First-principles data

Mo3Ir [Pm-3n], point defect Li_Ir, 1 out of 8; DFT-PBEsol; density of states within about 0.4 eV of the Fermi level 0.988 states/eV per atom